Calculated properties

With DFT (r2SCAN), we obtain for Na3SiH7 in C2/m, #12 a distance to the next valence band of 0.77 eV. With DFT (r2SCAN), we obtain for LaFe5 in P6/mmm, #191 a bulk modulus of 102 GPa.